Computed values

| compound | symmetry | case | functional | remark | result |
|---|---|---|---|---|---|
| zinc-blende GaAs | F-43m | B on Ga's site next to O on As's site, charge -1 | DFT (r2SCAN) | - | average net Bader charge of 2 arsenic atoms at a distance of 3.9 Å from the defect centre -0.64 e; Bader charge of one As atom 4.4 Å from the defect center -0.67 e; Bader charge of one As atom 4.6 Å from the defect center -0.68 e; average net Bader charge of 2 arsenic atoms at a distance of 4.7 Å from the defect centre -0.68 e; average net Bader charge of 2 gallium atoms at a distance of 4.7 Å from the defect centre 0.64 e; Bader charge of one Ga atom 5.4 Å from the defect center 0.65 e |
| amorphous In-Ga-Zn-O (In:Ga:Zn = 4:2:3) | - | O atom (bonded to 2 In and 1 Ga; 3.48 Å from the defect) at interstitial H (charge -1; as a hydroxyl; nearest metals In at 2.6 Å, In at 2.8 Å, Zn at 2.8 Å, In at 2.9 Å and Zn at 3.0 Å) | DFT (r2SCAN) | not checked against measurements; a learned potential made the glass; it may ionize in a larger cell; metals trap two of the electrons, and in HSE06 such forms are almost never as stable as charge +1; without the cell's charged background, about 0.2 eV higher per unit of positive charge; with the core hole its sign may differ | initial-state O 1s binding energy relative to the average for oxygen in the defect-free film 0.01 eV; initial-state oxygen 1s core-electron binding energy minus that of the same atom without the defect 0.00 eV |
| oxygen interstitial in a TaN(001)/amorphous SiO2/TaN(001) sandwich with 4.0 additional oxygen atoms per nm² | - | electrode side of interface 1, 3.3 Å from the interface, 8.0×10¹³ /cm² | DFT (r2SCAN) | one site in one model; only its sign was checked against measurements | ΔΦe, positive for increasing effective work function -0.38 eV |
| gaseous RhMe(CO)3 | - | name: tricarbonyl(methyl)rhodium | B2GP-PLYP-D3(BJ)//ωB97X-D3(BJ) | not checked against measurements | VIE 8.65 eV; adiabatic IP 8.49 eV; EA_v 0.74 eV; EA_ad 1.00 eV; anion vertical electron detachment energy (VEDE) 1.10 eV |
| zinc-blende GeSi | F-43m, #216 | point defect Sb_Ge, optimal growth conditions for doping, Sb at 0 eV and Ge at 0 eV on a chemical-potential scale where the pure elements are 0 | r²SCAN with HSE06 band edges | not checked against measurements | E_form at the VBM (q = +1) 0.28 eV; defect formation energy E^f for a mid-gap Fermi level 0.82 eV |
| substitution step from [Hf(OH)4(H2O)2] + C2H5NO2 to [Hf(C2H4NO2)(OH)3(H2O)2] + H2O in water | - | ligand, in any protonation state: acetohydroxamate | PBE0-D3(BJ)/SMD//B3LYP-D4 with no outer waters | not checked against measurements, and ωB97M-V/SMD's mean absolute error on binding constants is 8.1 log units | logarithmic equilibrium constant log K at 25 °C 5.2 |
| non-polar orthorhombic (Pbcn) HfO2 with uncompensated vacancies on 1.56% of the O sites | - | no applied stress or strain, modeled with a Hf32O63 cell | r²SCAN+rVV10 | - | unit-cell volume per cation site 36.30 Å3 |
| cubic columbium (Nb) | Im-3m, #229 | free-standing 1.34 nm diameter [110] nanowire, longitudinal transport at 300 K, 36 atoms per period | PBEsol on rescaled r²SCAN geometries | not checked against measurements; functionals differ widely on its moments; the k-mesh may miscount a channel | ballistic Landauer conductance at μ − EF = -0.2 eV 10.6 G₀; ballistic Landauer conductance at μ − EF = -0.1 eV 11.4 G₀; ballistic Landauer conductance at μ − EF = +0.1 eV 10.5 G₀; ballistic Landauer conductance at μ − EF = +0.2 eV 10.5 G₀ |
| the gas-phase reaction NiI2 → NiI + I | - | - | a collision-limit estimate on r²SCAN-D4//PBE0-D3(BJ) | not checked against measurements; spin-orbit coupling is treated only roughly | upper-bound log10 k(p→∞) at 200 °C, with k in s⁻¹ -15.2; upper-bound log10 k(p→∞) at 300 °C, with k in s⁻¹ -9.7; upper-bound log10 k(p→∞) at 400 °C, with k in s⁻¹ -5.8 |
| MgCl2(s) | R-3m | etch reaction MgCl2(s) + 2 CO(g) → MgCl2(CO)2(g) | rev-vdW-DF2//r²SCAN+rVV10 | only r2SCAN+rVV10 has a lab check's verdict | overall reaction energy, normalized per atom removed 1.60 eV |
| elemental silicon (Si) | - | point defect I_Si, net charge +1 e | DFT (r2SCAN) | rough, as its electronic state depends on the k-points | on-site IFC of I (softest axis) 3.3 eV/Å²; middle eigenvalue of the on-site force-constant matrix of I 3.3 eV/Å²; largest eigenvalue of the on-site force-constant matrix of I 4.1 eV/Å² |
| surface reaction cyclo[CH(SiI3)CHCHCHCH](ads) → cyclo[CH(SiI2)CHCHCHCH](ads) + I(ads) on tetragonal MoSi2(112) (Si termination) | - | - | r²SCAN+rVV10//rev-vdW-DF2 | the same calculation in rev-vdW-DF2 missed its lab check; the barrier may be too low, as DFT didn't follow the whole path | transition-state energy relative to the adsorbed reactant 0.63 eV; apparent activation energy relative to the gas-phase reactant -1.61 eV |
| gaseous AlCl3(NCMe) | - | name: (acetonitrile)trichloroaluminium | CCSD(T)//ωB97X-D3(BJ) | not checked against measurements | VIE 10.80 eV; adiabatic IP 10.05 eV; EA_v 0.31 eV; EA_ad 1.20 eV; anion vertical electron detachment energy (VEDE) 2.72 eV |
| perovskite BaTiO3 with 2 substitutional Ga_Ti and 1 V_O in 8 formula units | - | most stable configuration found, fully relaxed, P4mm symmetry, pseudocubic a ≤ b ≤ c | DFT (LDA) | the same calculation in PBEsol on the r2SCAN+rVV10 structure missed its lab check | clamped-ion permittivity ε∞,a 5.95; relative permittivity at optical frequencies for E ∥ b 5.95; optical permittivity ε∞ along c 5.49 |
| Cp adsorbed on Rh(111) precovered with 3.0 I per nm² | - | supercell area of 1.01 nm² | optB88-vdW//rev-vdW-DF2 | the same calculation in rev-vdW-DF2 missed its lab check on clean surfaces | reaction energy of formation from gaseous CH4 and gaseous H2 3.80 eV; adsorption energy difference from the bare surface (positive if weaker) 0.10 eV |
| bare, unpassivated (101) surface of the anatase polymorph of TiO2 | - | surface Ti atom (bonded to 5 O, and to Cl of the adsorbate; 0.8 Å below the adsorbate-free surface's top heavy atom) beside the adsorbed product of the step MoO2Cl2 → MoO2Cl* + Cl*, 0.86 nm⁻² coverage | HSE06 ΔSCF on r²SCAN+rVV10 geometries | its lab check passed, but had no case like this; the product may have lower forms; less sure for a transition metal in a compound | Ti 2p3/2 binding energy shift relative to the substrate peak -0.24 eV |